First-principles data

Q: What does r²SCAN+rVV10 give for cubic TiCo4Pt (F-43m, No. 216) (remark: doubtful)?
A: The formation energy is -0.30 eV/atom.

Q: What does PBEsol give for anti-CdI2-type Ti2O?
A: The formation energy is -1.93 eV/atom.

Task: estimate the r2SCAN result for rhombohedral Al3Se3S (R-3m, No. 166).
Answer: formation energy -0.87 eV/atom

Task: estimate the rMS-RPBEl result for tetragonal TiAu4 (I4/m, No. 87) (remark: doubtful: it includes the strain energy of another functional's geometry).
Answer: formation energy -0.37 eV/atom

Task: estimate the MACE-MPA-0 (machine-learned potential) result for Ti3VSe8 (P-3m1) (remark: doubtful: it includes the strain energy of another functional's geometry).
Answer: formation energy -0.99 eV/atom

Q: What does MS1 give for tetragonal CdMgO2 (I-42d, No. 122) (remark: doubtful: it includes the strain energy of another functional's geometry)?
A: The formation energy is -1.88 eV/atom.

Task: estimate the RPA@r²SCAN result for cubic IrAg7 (Fm-3m, No. 225) (remark: doubtful: it includes the strain energy of another functional's geometry).
Answer: formation energy 0.16 eV/atom

Task: estimate the PET-MAD-S 1.6 (machine-learned potential) result for BaRuPF (P4/nmm).
Answer: formation energy -2.25 eV/atom

Q: What does HSE06 give for rhombohedral Co4Ga3Al (R-3m, No. 166)?
A: The formation energy is -0.17 eV/atom.

Experiment gives SiO2 (alpha quartz, P3121) a formation enthalpy of -910.7 kJ/mol (single crystal, 298.15 K).
Task: estimate the TPSS result for pyrite-type SiO2 (Pa-3) (remark: doubtful: it includes the strain energy of another functional's geometry).
Answer: formation energy -2.41 eV/atom

Q: What does MACE-MPA-0+D3(BJ) (machine-learned potential) give for orthorhombic Ba3SiO (Imma, No. 74)?
A: The formation energy is -1.30 eV/atom.

Q: What does PBEsol give for orthorhombic K2CrSe2 (Ibam, No. 72) (remark: not the ground state)?
A: The formation energy is -0.74 eV/atom.